Relaxed structures from a DFT study of Ru substituting for Si at the coincidence interface of C54 TiSi2(001) with Ru(0001)

They can include metastable forms and reference structures, such as a clean host or a free molecule. Learned potentials proposed many of the starting structures, and made any amorphous part.

A slab (Ru49Si55Ti28), relaxed in r2SCAN with the first 24 atoms held:
132
Lattice="9.5153 0 0 4.7153 8.2648 0 0 0 34.15" pbc="T T F"
Ru 4.803 2.753 12.722
Ru 9.56 2.753 12.722
Ru 7.16 6.886 12.722
Ru 11.917 6.886 12.722
Ru 0.071 0.02 12.765
Ru 4.828 0.02 12.765
Ru 2.451 1.391 12.802
Ru 7.209 1.391 12.802
Ru 2.429 4.152 12.765
Ru 7.186 4.152 12.765
Ru 4.808 5.523 12.802
Ru 9.566 5.523 12.802
Si 1.7 2.829 14.694
Si 6.458 2.829 14.694
Si 4.114 4.127 14.698
Si 8.872 4.127 14.698
Si 4.057 6.962 14.694
Si 8.815 6.962 14.694
Si 6.471 8.259 14.698
Si 11.229 8.259 14.698
Ti 4.128 1.396 14.869
Ti 8.885 1.396 14.869
Ti 6.485 5.529 14.869
Ti 11.243 5.529 14.869
Ru 1.663 0.003 6.504
Ru 6.421 0.003 6.504
Ru 4.032 1.383 6.506
Ru 8.79 1.383 6.506
Ru 1.649 2.764 6.504
Ru 6.407 2.764 6.504
Ru 4.021 4.136 6.504
Ru 8.779 4.136 6.504
Ru 6.39 5.515 6.506
Ru 11.147 5.515 6.506
Ru 4.007 6.897 6.504
Ru 8.765 6.897 6.504
Ru 0.073 0.011 8.525
Ru 4.831 0.011 8.525
Ru 2.446 1.387 8.524
Ru 7.203 1.387 8.524
Ru 4.816 2.761 8.522
Ru 9.574 2.761 8.523
Ru 2.431 4.144 8.525
Ru 7.188 4.144 8.525
Ru 4.803 5.519 8.524
Ru 9.561 5.519 8.524
Ru 7.174 6.893 8.523
Ru 11.932 6.893 8.523
Ru 1.664 0.004 10.619
Ru 6.421 0.004 10.619
Ru 4.026 1.385 10.639
Ru 8.784 1.384 10.639
Ru 1.639 2.765 10.62
Ru 6.396 2.765 10.619
Ru 4.021 4.136 10.619
Ru 8.779 4.136 10.62
Ru 6.384 5.517 10.639
Ru 11.142 5.517 10.639
Ru 3.996 6.897 10.62
Ru 8.754 6.897 10.62
Si 0.668 0.799 16.949
Si 5.425 0.797 16.947
Ti 5.357 3.547 16.918
Ti 10.115 3.547 16.916
Si 3.022 4.928 16.947
Si 7.782 4.928 16.945
Ti 7.715 7.684 16.916
Ti 12.474 7.683 16.915
Si 2.931 2.158 16.963
Si 7.691 2.162 16.962
Si 5.293 6.298 16.957
Si 10.051 6.298 16.954
Si 3.049 0.81 19.096
Si 7.803 0.813 19.088
Si 5.336 2.147 19.081
Si 10.095 2.15 19.083
Ti 2.995 3.542 19.088
Ti 7.753 3.546 19.086
Si 5.403 4.94 19.074
Si 10.169 4.942 19.067
Si 7.684 6.285 19.067
Si 12.447 6.284 19.065
Ti 5.343 7.68 19.089
Ti 10.1 7.679 19.084
Si 4.171 0.062 21.248
Si 8.92 0.085 21.223
Ti 1.806 1.48 21.243
Ti 6.553 1.46 21.237
Si 4.205 2.848 21.227
Si 8.955 2.867 21.223
Si 6.517 4.216 21.205
Si 11.276 4.205 21.186
Ti 4.171 5.619 21.201
Ti 8.92 5.607 21.195
Si 6.574 7.019 21.209
Si 11.314 7.009 21.205
Si 6.589 2.892 23.327
Si 4.131 4.212 23.311
Ti 6.479 5.624 23.324
Ti 11.277 5.594 23.277
Si 8.829 6.941 23.338
Si 6.612 0.018 23.359
Si 1.809 0.078 23.382
Ti 4.206 1.475 23.383
Ti 8.93 1.486 23.355
Si 1.811 2.897 23.393
Si 8.905 4.24 23.364
Si 4.208 7.018 23.351
Ru 10.288 6.956 25.281
Ti 5.372 3.61 25.444
Si 7.686 4.972 25.368
Si 3.043 5.08 25.416
Si 0.71 0.926 25.493
Si 2.999 2.272 25.492
Si 7.745 2.256 25.479
Ti 10.171 3.792 25.587
Si 5.323 6.288 25.562
Ti 7.699 7.76 25.605
Ti 12.643 7.84 25.564
Si 5.372 1.044 25.728
Si 9.072 5.846 27.07
Si 11.497 6.051 27.348
Si 10.126 2.163 27.611
Ti 3.055 3.719 27.579
Ti 7.826 3.713 27.573
Ti 5.216 7.755 27.584
Si 2.941 1.122 27.663
Si 7.822 1.141 27.659
Si 5.467 4.891 27.727
Si 5.436 2.438 27.753
Ti 9.967 8.117 27.98
Si 7.565 7.115 28.374

A slab (Ru49Si55Ti28), relaxed in r2SCAN with the first 24 atoms held:
132
Lattice="9.5153 0 0 4.7153 8.2648 0 0 0 34.15" pbc="T T F"
Ru 4.803 2.753 12.722
Ru 9.56 2.753 12.722
Ru 7.16 6.886 12.722
Ru 11.917 6.886 12.722
Ru 0.071 0.02 12.765
Ru 4.828 0.02 12.765
Ru 2.451 1.391 12.802
Ru 7.209 1.391 12.802
Ru 2.429 4.152 12.765
Ru 7.186 4.152 12.765
Ru 4.808 5.523 12.802
Ru 9.566 5.523 12.802
Si 1.7 2.829 14.694
Si 6.458 2.829 14.694
Si 4.114 4.127 14.698
Si 8.872 4.127 14.698
Si 4.057 6.962 14.694
Si 8.815 6.962 14.694
Si 6.471 8.259 14.698
Si 11.229 8.259 14.698
Ti 4.128 1.396 14.869
Ti 8.885 1.396 14.869
Ti 6.485 5.529 14.869
Ti 11.243 5.529 14.869
Ru 11.928 6.905 4.878
Ru 6.322 0.177 6.438
Ru 11.062 5.362 6.444
Ru 4.186 6.895 6.439
Ru 4.064 1.41 6.498
Ru 8.8 1.398 6.503
Ru 1.613 2.786 6.497
Ru 6.374 2.753 6.497
Ru 4.032 4.118 6.505
Ru 8.809 4.114 6.497
Ru 6.389 5.561 6.498
Ru 8.75 6.895 6.503
Ru 6.386 8.235 6.496
Ru 0.083 0.017 8.53
Ru 4.82 0.017 8.531
Ru 2.445 1.39 8.529
Ru 7.203 1.4 8.53
Ru 4.817 2.763 8.535
Ru 9.572 2.761 8.532
Ru 2.432 4.132 8.533
Ru 7.189 4.147 8.53
Ru 4.812 5.512 8.531
Ru 9.552 5.513 8.532
Ru 7.176 6.896 8.532
Ru 11.93 6.897 8.486
Ru 1.665 0.008 10.622
Ru 6.421 0.005 10.598
Ru 4.026 1.385 10.641
Ru 8.782 1.382 10.648
Ru 1.64 2.764 10.623
Ru 6.399 2.768 10.623
Ru 4.019 4.142 10.628
Ru 8.778 4.138 10.623
Ru 6.383 5.517 10.642
Ru 11.143 5.52 10.622
Ru 3.997 6.898 10.598
Ru 8.758 6.899 10.628
Si 0.666 0.797 16.948
Si 5.423 0.795 16.946
Ti 5.358 3.55 16.913
Ti 10.114 3.548 16.919
Si 3.022 4.928 16.946
Si 7.782 4.931 16.948
Ti 7.716 7.68 16.918
Ti 12.473 7.68 16.913
Si 2.933 2.161 16.959
Si 7.692 2.162 16.957
Si 5.292 6.295 16.958
Si 10.049 6.292 16.961
Si 3.046 0.807 19.088
Si 7.807 0.804 19.074
Si 5.329 2.154 19.068
Si 10.089 2.151 19.083
Ti 2.986 3.545 19.085
Ti 7.747 3.542 19.085
Si 5.404 4.939 19.076
Si 10.158 4.941 19.085
Si 7.693 6.281 19.079
Si 12.448 6.283 19.069
Ti 5.351 7.675 19.085
Ti 10.106 7.678 19.086
Si 4.163 0.075 21.219
Si 8.921 0.08 21.21
Ti 1.807 1.476 21.226
Ti 6.565 1.476 21.194
Si 4.211 2.871 21.21
Si 8.969 2.876 21.219
Si 6.517 4.211 21.212
Si 11.275 4.209 21.218
Ti 4.165 5.608 21.203
Ti 8.923 5.608 21.228
Si 6.573 7.007 21.219
Si 11.331 7.005 21.212
Si 6.528 0.086 23.324
Ti 4.19 1.483 23.336
Ti 8.944 1.469 23.337
Si 6.604 2.864 23.324
Si 4.124 4.212 23.331
Ti 6.544 5.604 23.335
Ti 11.304 5.612 23.336
Si 4.209 7.002 23.332
Si 1.813 0.072 23.368
Si 1.804 2.878 23.368
Si 8.908 4.221 23.387
Si 8.94 6.994 23.388
Ti 5.346 3.534 25.442
Ti 12.501 7.68 25.443
Si 0.631 0.783 25.467
Si 5.392 0.841 25.478
Si 7.739 2.11 25.478
Si 2.985 2.166 25.467
Si 7.663 4.865 25.471
Si 2.982 4.983 25.509
Si 5.351 6.231 25.508
Si 10.184 6.35 25.472
Ti 10.117 3.575 25.555
Ti 7.73 7.639 25.555
Si 8.923 5.607 27.329
Si 7.947 0.71 27.638
Si 3.012 0.936 27.563
Si 10.118 2.013 27.563
Si 5.183 2.241 27.639
Ti 7.644 3.412 27.611
Ti 2.903 3.581 27.564
Si 5.377 4.899 27.632
Si 12.468 6.314 27.631
Ti 5.427 7.633 27.564
Ti 10.201 7.803 27.613

A slab (Ru49Si55Ti28), relaxed in r2SCAN with the first 24 atoms held:
132
Lattice="9.5153 0 0 4.7153 8.2648 0 0 0 34.15" pbc="T T F"
Ru 4.803 2.753 12.722
Ru 9.56 2.753 12.722
Ru 7.16 6.886 12.722
Ru 11.917 6.886 12.722
Ru 0.071 0.02 12.765
Ru 4.828 0.02 12.765
Ru 2.451 1.391 12.802
Ru 7.209 1.391 12.802
Ru 2.429 4.152 12.765
Ru 7.186 4.152 12.765
Ru 4.808 5.523 12.802
Ru 9.566 5.523 12.802
Si 1.7 2.829 14.694
Si 6.458 2.829 14.694
Si 4.114 4.127 14.698
Si 8.872 4.127 14.698
Si 4.057 6.962 14.694
Si 8.815 6.962 14.694
Si 6.471 8.259 14.698
Si 11.229 8.259 14.698
Ti 4.128 1.396 14.869
Ti 8.885 1.396 14.869
Ti 6.485 5.529 14.869
Ti 11.243 5.529 14.869
Ru 1.663 0.004 6.504
Ru 6.421 0.004 6.504
Ru 4.032 1.383 6.506
Ru 8.79 1.383 6.506
Ru 1.649 2.764 6.504
Ru 6.407 2.764 6.504
Ru 4.021 4.136 6.504
Ru 8.778 4.136 6.504
Ru 6.39 5.515 6.506
Ru 11.147 5.515 6.506
Ru 4.007 6.897 6.504
Ru 8.765 6.897 6.504
Ru 0.073 0.011 8.525
Ru 4.831 0.011 8.525
Ru 2.445 1.387 8.524
Ru 7.203 1.387 8.524
Ru 4.816 2.761 8.522
Ru 9.574 2.761 8.523
Ru 2.431 4.144 8.525
Ru 7.188 4.144 8.525
Ru 4.803 5.519 8.524
Ru 9.561 5.519 8.524
Ru 7.174 6.894 8.523
Ru 11.932 6.894 8.523
Ru 1.664 0.004 10.619
Ru 6.421 0.004 10.619
Ru 4.026 1.385 10.639
Ru 8.784 1.385 10.639
Ru 1.639 2.765 10.62
Ru 6.396 2.765 10.62
Ru 4.022 4.136 10.619
Ru 8.779 4.136 10.619
Ru 6.384 5.517 10.639
Ru 11.142 5.517 10.639
Ru 3.996 6.897 10.62
Ru 8.754 6.897 10.619
Si 0.667 0.798 16.945
Si 5.423 0.799 16.947
Ti 5.359 3.55 16.915
Ti 10.116 3.551 16.915
Si 3.024 4.93 16.946
Si 7.782 4.931 16.946
Ti 7.717 7.683 16.916
Ti 12.474 7.683 16.916
Si 2.934 2.163 16.958
Si 7.693 2.165 16.957
Si 5.294 6.296 16.958
Si 10.051 6.298 16.958
Si 3.05 0.81 19.082
Si 7.802 0.812 19.081
Si 5.334 2.152 19.075
Si 10.091 2.154 19.072
Ti 2.991 3.546 19.085
Ti 7.748 3.546 19.082
Si 5.404 4.942 19.079
Si 10.159 4.944 19.079
Si 7.691 6.284 19.074
Si 12.45 6.285 19.074
Ti 5.349 7.68 19.084
Ti 10.105 7.678 19.084
Si 4.162 0.075 21.221
Si 8.921 0.083 21.21
Ti 1.804 1.476 21.213
Ti 6.564 1.476 21.22
Si 4.209 2.867 21.211
Si 8.968 2.875 21.208
Si 6.524 4.216 21.209
Si 11.278 4.219 21.205
Ti 4.167 5.609 21.213
Ti 8.923 5.615 21.218
Si 6.573 7.013 21.214
Si 11.328 7.004 21.215
Ti 4.196 1.474 23.34
Ti 8.951 1.482 23.334
Si 1.834 2.884 23.319
Si 6.581 2.884 23.346
Si 4.154 4.206 23.342
Si 8.888 4.217 23.335
Ti 6.538 5.616 23.328
Ti 11.294 5.602 23.342
Si 4.183 7.017 23.342
Si 1.78 0.08 23.358
Si 6.551 0.06 23.35
Si 8.956 7.007 23.372
Si 7.72 2.143 25.449
Si 2.973 2.162 25.442
Si 5.393 0.767 25.477
Si 0.631 0.858 25.505
Ti 5.359 3.53 25.525
Ti 10.129 3.557 25.492
Si 7.697 4.925 25.455
Si 3.051 4.965 25.462
Si 10.13 6.214 25.538
Si 5.33 6.305 25.46
Ti 7.702 7.668 25.541
Ti 12.504 7.678 25.526
Si 7.851 0.927 27.566
Si 2.955 0.966 27.558
Si 5.345 1.964 27.585
Ti 3.025 3.542 27.581
Ti 7.703 3.522 27.585
Si 5.401 5.133 27.583
Si 7.934 6.063 27.595
Si 12.234 6.088 27.606
Ti 10.089 7.6 27.579
Ti 5.351 7.723 27.551
Si 10.115 2.217 27.747
Ru 10.1 4.735 27.669

A slab (Ru49Si55Ti28), relaxed in r2SCAN with the first 24 atoms held:
132
Lattice="9.5153 0 0 4.7153 8.2648 0 0 0 34.15" pbc="T T F"
Ru 4.803 2.753 12.722
Ru 9.56 2.753 12.722
Ru 7.16 6.886 12.722
Ru 11.917 6.886 12.722
Ru 0.071 0.02 12.765
Ru 4.828 0.02 12.765
Ru 2.451 1.391 12.802
Ru 7.209 1.391 12.802
Ru 2.429 4.152 12.765
Ru 7.186 4.152 12.765
Ru 4.808 5.523 12.802
Ru 9.566 5.523 12.802
Si 1.7 2.829 14.694
Si 6.458 2.829 14.694
Si 4.114 4.127 14.698
Si 8.872 4.127 14.698
Si 4.057 6.962 14.694
Si 8.815 6.962 14.694
Si 6.471 8.259 14.698
Si 11.229 8.259 14.698
Ti 4.128 1.396 14.869
Ti 8.885 1.396 14.869
Ti 6.485 5.529 14.869
Ti 11.243 5.529 14.869
Ru 10.363 6.869 4.954
Ru 6.519 0.204 6.412
Ru 11.264 5.314 6.423
Ru 8.542 6.91 6.413
Ru 4.019 1.407 6.491
Ru 8.762 1.412 6.514
Ru 1.685 2.767 6.512
Ru 6.44 2.757 6.512
Ru 3.999 4.109 6.512
Ru 8.768 4.125 6.488
Ru 6.38 5.552 6.514
Ru 4.022 6.901 6.487
Ru 6.369 8.236 6.512
Ru 0.063 0.019 8.528
Ru 2.444 1.375 8.53
Ru 4.826 2.757 8.528
Ru 9.584 2.768 8.527
Ru 7.187 4.157 8.528
Ru 4.793 5.515 8.527
Ru 9.569 5.536 8.481
Ru 11.914 6.895 8.477
Ru 9.552 8.264 8.491
Ru 7.219 1.418 8.576
Ru 2.449 4.108 8.582
Ru 7.136 6.894 8.575
Ru 1.655 0.018 10.63
Ru 4.032 1.376 10.63
Ru 8.796 1.387 10.649
Ru 1.634 2.751 10.632
Ru 6.392 2.779 10.63
Ru 4.036 4.137 10.632
Ru 8.784 4.149 10.608
Ru 11.135 5.531 10.621
Ru 3.983 6.898 10.607
Ru 8.762 6.896 10.603
Ru 11.132 8.26 10.602
Ru 6.373 5.507 10.652
Si 0.667 0.798 16.948
Si 5.424 0.797 16.945
Ti 10.115 3.549 16.918
Ti 5.359 3.551 16.913
Si 3.022 4.929 16.947
Si 7.782 4.931 16.948
Ti 7.717 7.682 16.919
Ti 12.473 7.68 16.912
Si 2.934 2.162 16.96
Si 7.693 2.163 16.957
Si 5.293 6.296 16.957
Si 10.049 6.293 16.961
Si 3.048 0.808 19.088
Si 7.808 0.805 19.074
Si 5.332 2.155 19.067
Si 10.091 2.151 19.083
Ti 2.988 3.546 19.086
Ti 7.749 3.544 19.085
Si 5.405 4.94 19.075
Si 10.16 4.942 19.085
Si 7.695 6.282 19.079
Si 12.45 6.284 19.069
Ti 5.353 7.676 19.085
Ti 10.107 7.678 19.085
Si 4.165 0.076 21.219
Si 8.923 0.081 21.21
Ti 1.809 1.477 21.226
Ti 6.566 1.476 21.194
Si 4.213 2.872 21.21
Si 8.971 2.877 21.219
Si 6.519 4.211 21.211
Si 11.277 4.21 21.219
Ti 4.166 5.609 21.202
Ti 8.924 5.609 21.228
Si 6.575 7.008 21.218
Si 11.333 7.006 21.211
Si 6.531 0.087 23.323
Ti 4.193 1.483 23.336
Ti 8.946 1.47 23.336
Si 6.607 2.865 23.324
Si 4.126 4.213 23.331
Ti 6.547 5.605 23.335
Ti 11.307 5.614 23.335
Si 4.212 7.003 23.331
Si 1.816 0.073 23.368
Si 1.806 2.879 23.368
Si 8.91 4.222 23.387
Si 8.943 6.995 23.388
Ti 5.35 3.535 25.441
Ti 12.503 7.681 25.442
Si 0.634 0.784 25.467
Si 5.395 0.842 25.478
Si 7.742 2.109 25.478
Si 2.989 2.167 25.467
Si 7.667 4.866 25.471
Si 2.985 4.985 25.508
Si 5.353 6.231 25.508
Si 10.187 6.351 25.471
Ti 10.12 3.575 25.555
Ti 7.733 7.641 25.555
Si 8.926 5.609 27.33
Si 7.953 0.704 27.642
Si 3.016 0.939 27.564
Si 10.121 2.012 27.564
Si 5.184 2.246 27.643
Ti 7.648 3.411 27.611
Ti 2.903 3.584 27.563
Si 5.379 4.895 27.634
Si 12.475 6.319 27.633
Ti 5.434 7.63 27.562
Ti 10.206 7.805 27.612

A slab (Ru48Si56Ti28), relaxed in r2SCAN with the first 24 atoms held:
132
Lattice="9.5153 0 0 4.7153 8.2648 0 0 0 34.15" pbc="T T F"
Ru 4.803 2.753 12.722
Ru 9.56 2.753 12.722
Ru 7.16 6.886 12.722
Ru 11.917 6.886 12.722
Ru 0.071 0.02 12.765
Ru 4.828 0.02 12.765
Ru 2.451 1.391 12.802
Ru 7.209 1.391 12.802
Ru 2.429 4.152 12.765
Ru 7.186 4.152 12.765
Ru 4.808 5.523 12.802
Ru 9.566 5.523 12.802
Si 1.7 2.829 14.694
Si 6.458 2.829 14.694
Si 4.114 4.127 14.698
Si 8.872 4.127 14.698
Si 4.057 6.962 14.694
Si 8.815 6.962 14.694
Si 6.471 8.259 14.698
Si 11.229 8.259 14.698
Ti 4.128 1.396 14.869
Ti 8.885 1.396 14.869
Ti 6.485 5.529 14.869
Ti 11.243 5.529 14.869
Ru 1.663 0.004 6.504
Ru 6.42 0.002 6.504
Ru 4.032 1.383 6.506
Ru 8.79 1.383 6.506
Ru 1.649 2.764 6.504
Ru 6.407 2.765 6.504
Ru 4.021 4.136 6.504
Ru 8.779 4.136 6.504
Ru 6.389 5.514 6.506
Ru 11.147 5.516 6.506
Ru 4.007 6.897 6.504
Ru 8.766 6.897 6.504
Ru 0.073 0.011 8.525
Ru 4.831 0.011 8.525
Ru 2.446 1.387 8.524
Ru 7.203 1.387 8.524
Ru 4.816 2.761 8.523
Ru 9.574 2.761 8.523
Ru 2.431 4.144 8.525
Ru 7.188 4.144 8.525
Ru 4.803 5.519 8.524
Ru 9.561 5.519 8.525
Ru 7.174 6.894 8.523
Ru 11.932 6.894 8.523
Ru 1.664 0.004 10.619
Ru 6.421 0.004 10.62
Ru 4.026 1.385 10.639
Ru 8.784 1.384 10.639
Ru 1.639 2.765 10.62
Ru 6.396 2.765 10.62
Ru 4.021 4.136 10.619
Ru 8.779 4.136 10.619
Ru 6.384 5.517 10.639
Ru 11.142 5.517 10.639
Ru 3.996 6.897 10.62
Ru 8.754 6.897 10.62
Si 0.667 0.8 16.948
Si 5.425 0.798 16.946
Ti 5.36 3.552 16.913
Ti 10.118 3.552 16.919
Si 3.025 4.931 16.946
Si 7.782 4.932 16.948
Ti 7.717 7.684 16.919
Ti 12.475 7.684 16.913
Si 2.936 2.164 16.96
Si 7.694 2.166 16.958
Si 5.294 6.298 16.958
Si 10.052 6.296 16.96
Si 3.047 0.812 19.085
Si 7.807 0.809 19.074
Si 5.335 2.155 19.067
Si 10.094 2.153 19.079
Ti 2.991 3.548 19.087
Ti 7.751 3.547 19.087
Si 5.407 4.942 19.074
Si 10.163 4.944 19.085
Si 7.694 6.285 19.079
Si 12.45 6.287 19.067
Ti 5.351 7.679 19.087
Ti 10.107 7.68 19.087
Si 4.167 0.088 21.217
Si 8.922 0.086 21.21
Ti 1.81 1.48 21.223
Ti 6.567 1.48 21.198
Si 4.216 2.874 21.21
Si 8.971 2.872 21.217
Si 6.522 4.218 21.21
Si 11.282 4.22 21.217
Ti 4.168 5.612 21.198
Ti 8.925 5.612 21.223
Si 6.571 7.003 21.217
Si 11.331 7.006 21.209
Si 6.528 0.085 23.322
Ti 4.191 1.493 23.341
Ti 8.948 1.467 23.341
Si 6.612 2.874 23.324
Si 4.127 4.217 23.323
Ti 6.548 5.6 23.342
Ti 11.307 5.625 23.341
Si 4.212 7.006 23.323
Si 1.807 0.067 23.354
Si 1.817 2.892 23.355
Si 8.922 4.199 23.355
Si 8.932 7.025 23.355
Ti 5.369 3.545 25.435
Ti 12.484 7.677 25.435
Si 0.659 0.767 25.472
Si 5.423 0.851 25.484
Si 7.716 2.107 25.484
Si 2.965 2.19 25.471
Si 7.774 4.9 25.472
Si 3.024 4.984 25.484
Si 5.315 6.24 25.485
Si 10.08 6.324 25.47
Ti 10.127 3.545 25.555
Ti 7.727 7.677 25.553
Si 3.013 1.021 27.615
Si 10.125 1.935 27.615
Ti 7.816 3.461 27.603
Ti 2.924 3.629 27.602
Si 10.129 5.154 27.612
Si 7.724 6.07 27.616
Ti 5.415 7.593 27.605
Ti 10.036 7.762 27.604
Si 7.829 0.667 27.661
Si 5.306 2.286 27.658
Si 5.433 4.799 27.66
Si 12.419 6.422 27.661

A slab (Ru49Si55Ti28), relaxed in r2SCAN with the first 24 atoms held:
132
Lattice="9.5153 0 0 4.7153 8.2648 0 0 0 34.15" pbc="T T F"
Ru 4.803 2.753 12.722
Ru 9.56 2.753 12.722
Ru 7.16 6.886 12.722
Ru 11.917 6.886 12.722
Ru 0.071 0.02 12.765
Ru 4.828 0.02 12.765
Ru 2.451 1.391 12.802
Ru 7.209 1.391 12.802
Ru 2.429 4.152 12.765
Ru 7.186 4.152 12.765
Ru 4.808 5.523 12.802
Ru 9.566 5.523 12.802
Si 1.7 2.829 14.694
Si 6.458 2.829 14.694
Si 4.114 4.127 14.698
Si 8.872 4.127 14.698
Si 4.057 6.962 14.694
Si 8.815 6.962 14.694
Si 6.471 8.259 14.698
Si 11.229 8.259 14.698
Ti 4.128 1.396 14.869
Ti 8.885 1.396 14.869
Ti 6.485 5.529 14.869
Ti 11.243 5.529 14.869
Ru 11.928 6.905 4.878
Ru 6.322 0.177 6.438
Ru 11.062 5.362 6.444
Ru 4.186 6.895 6.44
Ru 4.064 1.41 6.498
Ru 8.8 1.397 6.503
Ru 1.613 2.786 6.497
Ru 6.373 2.753 6.497
Ru 4.032 4.117 6.505
Ru 8.809 4.114 6.497
Ru 6.389 5.562 6.498
Ru 8.75 6.895 6.503
Ru 6.386 8.235 6.496
Ru 0.083 0.017 8.53
Ru 4.82 0.017 8.531
Ru 2.445 1.39 8.529
Ru 7.203 1.4 8.531
Ru 4.817 2.763 8.535
Ru 9.572 2.761 8.532
Ru 2.432 4.133 8.533
Ru 7.189 4.146 8.53
Ru 4.812 5.512 8.531
Ru 9.552 5.513 8.532
Ru 7.176 6.896 8.533
Ru 11.93 6.897 8.486
Ru 1.665 0.008 10.622
Ru 6.42 0.005 10.598
Ru 4.026 1.385 10.641
Ru 8.782 1.382 10.648
Ru 1.64 2.764 10.623
Ru 6.399 2.768 10.623
Ru 4.02 4.142 10.627
Ru 8.778 4.138 10.623
Ru 6.383 5.517 10.642
Ru 11.143 5.52 10.622
Ru 3.997 6.898 10.598
Ru 8.758 6.899 10.628
Si 0.667 0.797 16.947
Si 5.424 0.798 16.946
Ti 10.116 3.549 16.916
Ti 5.359 3.55 16.914
Si 3.023 4.929 16.947
Si 7.782 4.93 16.948
Ti 7.716 7.681 16.916
Ti 12.473 7.681 16.915
Si 2.935 2.162 16.959
Si 7.693 2.164 16.959
Si 5.293 6.294 16.959
Si 10.05 6.293 16.959
Si 3.048 0.808 19.084
Si 7.803 0.807 19.077
Si 5.33 2.153 19.075
Si 10.092 2.151 19.075
Ti 2.992 3.546 19.087
Ti 7.749 3.544 19.088
Si 5.408 4.94 19.081
Si 10.162 4.941 19.08
Si 7.694 6.284 19.076
Si 12.453 6.285 19.072
Ti 5.352 7.677 19.085
Ti 10.107 7.679 19.081
Si 4.169 0.081 21.212
Si 8.926 0.087 21.204
Ti 1.811 1.478 21.218
Ti 6.567 1.484 21.208
Si 4.217 2.879 21.222
Si 8.973 2.877 21.216
Si 6.519 4.211 21.223
Si 11.278 4.208 21.213
Ti 4.165 5.6 21.212
Ti 8.924 5.609 21.216
Si 6.572 7 21.218
Si 11.326 7.005 21.204
Si 1.794 0.08 23.342
Si 6.544 0.081 23.318
Ti 4.187 1.473 23.335
Ti 8.94 1.478 23.334
Ti 11.316 5.608 23.322
Si 4.189 7.004 23.316
Si 1.828 2.886 23.361
Si 6.588 2.878 23.366
Si 4.148 4.208 23.379
Si 8.911 4.204 23.354
Ti 6.57 5.609 23.355
Si 8.962 7.001 23.361
Si 10.091 6.237 25.444
Si 5.321 6.306 25.431
Ti 12.493 7.67 25.437
Si 5.383 0.721 25.457
Si 0.63 0.839 25.465
Si 7.726 2.115 25.484
Si 2.995 2.162 25.466
Ti 10.128 3.563 25.527
Si 7.787 4.931 25.533
Si 2.963 4.981 25.528
Ti 7.698 7.669 25.513
Ti 5.362 3.516 25.564
Si 7.784 0.767 27.579
Si 2.981 0.941 27.573
Si 5.361 1.858 27.613
Si 10.067 2.095 27.581
Ti 3.046 3.542 27.573
Ti 7.632 3.477 27.598
Si 5.334 5.172 27.551
Si 12.422 6.282 27.647
Ti 10.043 7.507 27.554
Ti 5.351 7.716 27.555
Si 7.692 6.126 27.66
